According to DFT (r2SCAN), a Ga atom (bonded to 4 O; 3.92 Å from the defect) at interstitial H (charge -1; as H on metal; nearest metals In at 1.9 Å, In at 2.1 Å, In at 2.8 Å, In at 2.8 Å and Zn at 2.9 Å) in amorphous InGaZnO4 of low density (4.75 g/cm³) (remark: such values missed their lab check; a learned potential made the glass; the structure isn't a minimum in HSE06; usually not the lowest form at this charge) has a NQCC C_Q for Ga-71 of 17.8 MHz and a ηQ of 0.80.